{"formula": "monoclinic InCsS2", "sg": "No. 15", "xc": "r2SCAN+rVV10", "density [g/cm³]": 3.87, "energy above competing phases [meV/atom]": 74, "cohesive energy [eV/atom]": 3.52}
{"formula": "orthorhombic Cu2CsI3", "sg": "No. 63", "xc": "r2SCAN+rVV10", "density [g/cm³]": 5.23, "energy above competing phases [meV/atom]": 6, "cohesive energy [eV/atom]": 2.96, "expt.": "density 5.01 g/cm³ (single crystal)"}